First-principles data

Compound	Case	Theory	Remark	Length of the O–Hf bond [Å]	Substrate–adsorbate bond distance d(O–Sb) [Å]	r(H···A) as hydrogen-bond acceptor from O–H [Å]
hydroxylated monoclinic HfO2(-111), with 2.3 terminal OH and 2.3 bridging OH per nm²	surface O atom (bonded to Hf, and to Sb of the adsorbate; accepting an H bond from O; level with the adsorbate-free surface's top heavy atom) beside the adsorbed product of the step O-H* + Sb(NMe2)3 → O-Sb(NMe2)2* + HNMe2, coverage 0.76 per nm²	r2SCAN+rVV10	the product may have lower forms	2.08	1.92	1.88